Simulation summary

At the harmonic transition-state theory on optB88-vdW//rev-vdW-DF2 level, the reaction Al(C2H5)(Cp)* → Al(Cp)* + C2H5* on Al/Cu-terminated θ-CuAl2(101) (remark: the same calculation in rev-vdW-DF2 missed its lab check on barriers) shows a log10 of the forward rate constant in s⁻¹ (200 °C) of 6.2, a log10 of the forward rate constant in s⁻¹ (300 °C) of 7.3, a log10 of the forward rate constant in s⁻¹ (400 °C) of 8.0 and a log10 of the backward rate constant in s⁻¹ (300 °C, per site at unit coverages) of 6.2.
At the r2SCAN+rVV10 level, the reaction W-O + H2S → W-SH + H-O of one molecule with one W-O bond in amorphous phase of WO3 (molecular precursor state at one 105° W–O–W bridge selected for a low transition state, bond to be broken 1.94 Å, 5 O on the attacked W, 2 W on the leaving O) (remark: a learned potential made the glass; other bonds change too; its cells are open ones, with large voids) shows a Bader charge of the attacked W of 2.99 e, a Bader charge of the leaving O of -1.06 e, a Bader charge of the molecule's S of 0.02 e and a Bader charge of the transferred H of 0.04 e.
According to B3LYP-D4/C-PCM, the aqueous cleavage of the Si-P bond of SiH2(OH)-PH2 (a cluster model of phosphorus-doped silicon) by HF with H3O⁺ (3 further explicit waters, etchant at 1 mol/L, its parts already together, associative path) (remark: this method missed its lab check) has a Gibbs energy rise at 25 °C (between the two points that set ωB97M-V's barrier) of 54.2 kJ/mol.
According to r2SCAN, an extra Br atom in amorphous Ti37Al27C36 (in one cell, at the highest saddle of the easiest endless path, with nearby atoms Al 2.44, Al 2.53, Ti 2.55, Ti 2.56, Ti 2.86, Ti 3.25 Å away) (remark: a learned potential made the glass) has a Bader charge of Br of -1.11 e, a rough partial volume of Br of 25.3 Å³ and a largest displacement of a host atom (one of Al) of 1.55 Å.
At the r2SCAN+rVV10 level, a restructured α-cristobalite-phase SiO2(101) with NH2 present, after adsorbing 2.5 HCl per square nanometre (in-plane supercell area: 1.63 nm2) (remark: from a provisional projection; the surface is metastable, as it has a lower form) shows a mean ICOHP of the intact back bonds to O before the modification (surface Si bonded to 1 Cl of the added atoms) of -8.91 eV and a mean ICOHP of the intact back bonds to O after the modification (surface Si bonded to 1 Cl of the added atoms) of -8.94 eV.
According to r2SCAN, rock salt AlN with Zn on 4.17% of the cation sites and Sn on 4.17% of the cation sites (stress-free, one quasi-random Al44Zn2Sn2N48 cell) (remark: the same calculation in r2SCAN+rVV10 missed its lab check) has an energy relative to the wurtzite phase of 403.2 meV per formula unit.
At the r2SCAN+rVV10 level, an individual Mn atom on the (110) surface of Ag shows a distance to the nearest Ag atom (at its lowest site) of 2.67 Å, a height above the clean surface's outermost atom (at its lowest site) of 1.21 Å, a Bader charge (at its lowest site) of 0.62 e and a magnitude of its Hirshfeld spin moment (at its lowest site) of 4.89 μB.
At the rev-vdW-DF2//r2SCAN+rVV10 level, the reaction Ga(CH3)3(g) → Ga(CH3)2* + CH3* (dissociative adsorption; Ga(CH3)2 goes to the N atom and CH3 to the In atom) at two top atoms that face each other across a trough (bare In and bare N) on clean InN (10-10) (1.61 nm² simulation cell) (remark: r2SCAN+rVV10 missed its lab check on barriers) shows an activation barrier (from the adsorbed state) of 0.02 eV, a transition-state energy (relative to the separated reactants) of -1.51 eV and a reverse barrier of 0.31 eV.
According to r2SCAN molecular dynamics, one impact of a neutral 35 eV Ar atom on restructured amorphous Si3N4 with fluorine and NH (incident along the normal, aimed at a point 0.1 Å from the middle of the widest gap between the top atoms, trajectory axis 0.24 Å from H sitting 1.7 Å below the top and 0.37 Å from N sitting 2.5 Å below the top, slab temperature 0 K, depth below the host's uppermost atom (above it counts as negative)) (remark: one trajectory, not a mean; a learned potential made the glass) has a gain in potential energy (at 267.6 fs) of 13.60 eV.
According to DD-RSH-CAM, a substitutional Li impurity at the B site (Li_B) in zinc-blende BAs has a transition level above valence band (-1/-2) of 0.91 eV and a transition level below conduction band (-1/-2) of 0.89 eV.
At the optB86b-vdW level, a MoS2/WS2/MoS2 trilayer with AbA BaB AbA stacking (anion positions in capital letters, lowest plane first, strained to remove the lattice mismatch) (remark: not checked against measurements; this method probably binds layers somewhat too strongly) shows an interlayer binding energy (per interface) of 25.24 meV/Å².
At the r2SCAN molecular dynamics level, the recoil ejection of H from the surface of pristine Ge(100) in the p(2×2) buckled-dimer reconstruction after an uptake of 3.1 HF nm⁻² (individual trajectory of hydrogen recoiling perpendicularly outward from 0.12 Å below the slab's highest atom, initial kinetic energy 3.308 eV, 1 H–Ge bond to the surface, 0 K, 1.28 nm² cell) shows a kinetic energy of the H along the normal (at 2.27 fs) of 2.25 eV, a kinetic energy of the H along the normal (at 5.34 fs) of 0.96 eV, a kinetic energy of the H along the normal (at 9.99 fs) of 0.41 eV and a kinetic energy of the H along the normal (at 16.6 fs) of 0.20 eV.
At the PBEsol level, the band of the C-C stretch of CH3 bonded to C (mixed with the rock of CH3 bonded to C; the 2nd highest in wavenumber of 3 such; one mode per cell) at the reacting site after the step Si-H* + Mo(NtBu)2(NMe2)2 → Si-Mo(NtBu)2(NMe2)* + HNMe2 on Si(100)-(2×1), with one H on each dimer atom (1.2 nm² cell) (remark: the product may have lower forms) shows a harmonic wavenumber of 895 cm-1.
At the rev-vdW-DF2 level, an adlayer of atomic I on Al-terminated D023-ZrAl3(110) (periodic surface cell of 1.47 square nanometres) (remark: not checked against measurements) shows a mean formation energy per adsorbate (0.7 per nm², against I2(g)) of -1.99 eV, a mean formation energy per adsorbate (2.0 per nm², against I2(g)) of -1.99 eV, a mean formation energy per adsorbate (2.7 per nm², against I2(g)) of -1.90 eV, a mean formation energy per adsorbate (4.1 per nm², against I2(g)) of -1.81 eV, a mean formation energy per adsorbate (4.8 per nm², against I2(g)) of -1.75 eV and a mean formation energy per adsorbate (5.4 per nm², against I2(g)) of -1.68 eV.
According to HSE06 on r2SCAN geometries, a metal with a share of the trapped electrons at interstitial H (charge -1; with two electrons trapped on metals) in amorphous In-Zn oxide (In:Zn = 1:1) (remark: such values missed their lab check, which had only other elements; a learned potential made the glass; most sites may ionize in a larger cell; some sites aren't minima in HSE06; most sites include a lasting rearrangement of the glass; most sites are probably less stable than at charge +1) has a size of the quadrupole coupling C_Q of ¹¹⁵In (mean over 38 sites where that is In) of 279 MHz, a size of the quadrupole coupling C_Q of ¹¹⁵In (lowest of 38 sites where that is In) of 110 MHz, a size of the quadrupole coupling C_Q of ¹¹⁵In (highest of 38 sites where that is In) of 457 MHz, a scatter (1σ) of the size of the quadrupole coupling C_Q of ¹¹⁵In (over 38 sites where that is In) of 89 MHz, a size of the quadrupole coupling C_Q of ¹¹⁵In (mean over the 12 sites where it's bonded to 3 O) of 324 MHz and a size of the quadrupole coupling C_Q of ¹¹⁵In (mean over the 19 sites where it's bonded to 4 O) of 260 MHz.
According to transition-state theory on RPBE with r2SCAN+rVV10's prefactor, a single Co adatom on the Ta(110) surface alloy with 25 at.% Zn in the outermost layer (remark: not checked against measurements; functionals disagree on its spin; the added element's arrangement is assumed) has a rate per path of hopping in the easiest direction (25 °C) of 0.0068 s⁻¹, a rate per path of hopping in the easiest direction (100 °C) of 6.7 s⁻¹, a rate per path of hopping in the easiest direction (250 °C) of 18000 s⁻¹ and a rate per path of hopping in the easiest direction (400 °C) of 1.4e+06 s⁻¹.
According to r2SCAN+rVV10//rev-vdW-DF2, RhCl(CO)2(ads) on H-precovered Rh(211) with an H areal density of 11.2 × 10^14 cm⁻² (periodic surface cell of 1.07 square nanometres) (remark: the same calculation in rev-vdW-DF2 missed its lab check on clean surfaces; an adsorbed state may be short-lived; it may split as it lands; the slab's lower magnetic state isn't used) has a change in adsorption energy from the clean surface (positive if weaker) of 0.69 eV.
According to PBEsol on HSE06 geometries, C on O's site next to Ga on Zr's site in monoclinic ZrO2 (P21/c) (charge +2, spin 1/2, on the O site with 3 Zr at a mean 2.09 Å, about C1 symmetry) has a net spin on all the C atoms of 0.42 electrons, a net spin on all the Ga atoms of 0.03 electrons, a net spin on all the O atoms of 0.32 electrons and a net spin on all the Zr atoms of 0.23 electrons.
According to rev-vdW-DF2, the band of the C-H stretch of CH bonded to two C and two Mo (the lower in wavenumber of 2 such; one mode per cell) at the reacting site after the step aniline → NHPh* + H* (aniline dissociates at a bond to H) on bare Mo(110) (1.1 nm² cell) (remark: not checked against measurements; the product may have lower forms) has an infrared intensity (per cell, field normal to the surface) of 0.0 km/mol.
According to r2SCAN on HSE06 geometries, H in an interstitial position adjacent to a substitutional Mg atom (H_i–Mg_C) in C (Fd-3m, #227) (charge 0, spin 1/2, about Cs symmetry, nucleus: C with 4 C at 1.50 to 1.60 Å and 1 Mg at 2.01 Å, 1.53 Å from the atom with the most spin, mean of 2 alike) (remark: in a test radical the isotropic part was over 25% off the all-electron value) has an isotropic ¹³C hyperfine coupling a of -9.07 MHz and an axial ¹³C hyperfine coupling b (A∥ = a + 2b) of 1.56 MHz.
According to r2SCAN+rVV10//rev-vdW-DF2, the reaction CNH* → NH* + C* on Al/Cu-terminated η2-CuAl(001) (axes b < c < a) (remark: not checked against measurements) has a reaction energy (each species adsorbed separately) of -0.03 eV.
According to r2SCAN+rVV10, the etch step *GaF2 + *O + HF(g) + H2O(g) → *GaF2-F + *O-H + H2O(g) (HF splitting its H-F bond over GaF2 and O, with H2O as the proton's relay) on Ga2O3(010) (β phase) with a fluorinated surface of 2.9 terminal and 8.7 bridging F per square nanometre (at a site with one Ga that starts bonded to F at 1.75, F at 1.99, O at 1.87, O at 1.87 and O at 2.05 Å, 1.37 nm² cell) (remark: the surface is metastable, as it has a lower form) has a highest occupied level of the slab (before the step, relative to vacuum) of -8.95 eV, a lowest unoccupied level of the slab (before the step, relative to vacuum) of -5.68 eV and a change in the cell's outward dipole (at the transition state, from the surface before the step) of 0.15 e Å.
According to harmonic transition-state theory on optB88-vdW//rev-vdW-DF2, the transfer of one hydrogen atom from Si2H6* to the surface, leaving SiH3SiH2*, on NiSi(111) (Ni/Si-terminated, 1.7 preadsorbed CH2CHCH2/nm²) (periodic surface cell of 1.16 square nanometres) (remark: the same calculation in rev-vdW-DF2 missed its lab check on clean surfaces' barriers; an adsorbed state may be short-lived; it may split as it lands) has a log10 of the forward rate constant in s⁻¹ (200 °C) of 9.4, a log10 of the forward rate constant in s⁻¹ (300 °C) of 9.7 and a log10 of the forward rate constant in s⁻¹ (400 °C) of 9.9.
According to PBEsol at r2SCAN's lattice, a missing P atom adjacent to a substitutional Be impurity at the In site (v_P–Be_In) in InP (charge 0, Cs symmetry, local vibrational mode: the 2nd highest of 9) has a harmonic wavenumber (64-site cell, one k-point) of 547 cm-1.
According to PBE0-D3(BJ)/SMD//B3LYP-D4, neutral W–O bond hydrolysis in WO2(OH)–OWO2OH (WO3 cluster model) in water (6 extra explicit H2O, pure water, hydrolysis reaction) (remark: this method missed its lab check; includes the metal's uptake of water; the metal may hold too few waters; forms with a further bridge, which can be much lower, were left out) has a Gibbs energy of the reactant complex relative to the separated reactants (25 °C) of -59.2 kJ/mol, a Gibbs energy of the transition state relative to the separated reactants (W-O breaks, 25 °C) of -13.6 kJ/mol and a Gibbs energy of the product complex relative to the separated reactants (25 °C) of -19.3 kJ/mol.
At the PBEsol on r2SCAN geometries level, vacancy-mediated migration of Rh in IrO2 (P4_2/mnm, #136) (replacing iridium, with an iridium-site vacancy as its partner) (remark: not checked against measurements) shows a solute-vacancy binding energy (positive if they attract) of 0.01 eV.
According to r2SCAN, dissolved Re in VN (P-6m2) (rich limits set by the pure elements or spontaneous vacancies, ignoring other compounds) (remark: this method missed its lab check) has an equilibrium activation energy of diffusion by V vacancies, from its most stable site (V-rich) of 7.36 eV and an equilibrium activation energy of diffusion by V vacancies, from its most stable site (N-rich) of 4.65 eV.
At the HSE06 on r2SCAN geometries level, an O atom (bonded to 1 Ga and 2 Zn at 1.78 to 1.95 Å) in amorphous Ga-Zn mixed oxide with a molar Ga-to-Zn ratio of 1:1 (non-defective cell, melt-quench realization 4) (remark: such values missed their lab check; a learned potential made the glass) shows a quadrupole coupling C_Q of ¹⁷O of 5.31 MHz.
According to RPBE//rev-vdW-DF2, the reaction RhCl2* → RhCl* + Cl* on Al/Rh-terminated RhAl(110) precovered with 4.9 I per nm² (1.01 nm² cell) (remark: this method puts whole depositions too far uphill) has a reaction energy (each species adsorbed separately) of -0.44 eV.
At the HSE06 on r2SCAN geometries level, bulk BAs (F-43m) in which Zn substitutes for 6.25% of the B (N_Zn = 2.3×10²¹ cm⁻³) (neutral dopants in a periodic supercell, undoped r2SCAN lattice parameters, without SOC) (remark: not checked against measurements) shows a dopant scattering potential for holes (rms matrix element times cell volume, between states 0.93 Å⁻¹ apart and 0.52 eV from the band edge) of 140 eV Å³.
At the HSE06 on r2SCAN geometries level, an O atom (bonded to 1 In and 2 Ga; to 3 Ga without the defect; 2.46 Å from the defect) at interstitial H (charge -1; as a hydroxyl; nearest metals Ga at 2.4 Å, Ga at 2.5 Å, In at 2.6 Å, Ga at 2.7 Å and In at 2.9 Å) in amorphous In-Ga-Zn oxide (In:Ga:Zn = 2:3:1) (remark: such values missed their lab check; a learned potential made the glass; it may ionize in a larger cell; metals trap two of the electrons, and in HSE06 such forms are almost never as stable as charge +1) shows a quadrupole coupling C_Q of ¹⁷O of 5.50 MHz.
According to r2SCAN, an In atom (bonded to 5 O; 3.12 Å from the defect) at interstitial H (charge -1; as H on metal; nearest metals In at 1.8 Å, In at 2.3 Å, In at 2.5 Å, In at 3.1 Å and In at 3.1 Å) in amorphous In-Zn mixed oxide with a molar In-to-Zn ratio of 5:1 (remark: such values missed their lab check, which had only other elements; a learned potential made the glass; usually not the lowest form at this charge; includes a lasting rearrangement of the glass) has a quadrupole coupling C_Q of ¹¹⁵In of 164 MHz and a field-gradient asymmetry η of 0.34.